monoclinic HfO2 (space group P21/c), C on O's site next to Ca on Hf's site, in its lowest form at each charge / HSE06 hybrid DFT (remark: the supercell may bias an open shell's anisotropy; not checked against measurements) / ΔE^f (q = -1, EF = Ev, hydrostatic, ΔV/V0 = -1.5%) 217 meV / ΔE^f (q = -1, EF = Ev, hydrostatic, ΔV/V0 = +1.5%) -197 meV / ΔE_form (-2% biaxial strain, (001) plane, q = -1, EF at VBM) 622 meV / ΔE_form (+2% biaxial strain, (001) plane, q = -1, EF at VBM) -601 meV / formation energy change ΔE_form at the VBM for defect charge -1 (uniaxial stress ∥ [100], -1% strain) 149 meV / formation energy change ΔE_form at the VBM for defect charge -1 (uniaxial stress ∥ [100], +1% strain) -155 meV